According to ωB97X-D3(BJ), the post-reactive complex in the gas-phase abstraction reaction of ReF6 with SiH3 to give ReF5 and SiH3F (in the S = 1 spin state) has a Re–F distance (bond broken in the reaction) of 2.17 Å, a Mayer bond index of the Re-F bond that the reaction cleaves of 0.26, a r(Si–F) for the bond made in the reaction of 1.68 Å and a Mayer bond order of the Si–F bond formed in the reaction of 0.79.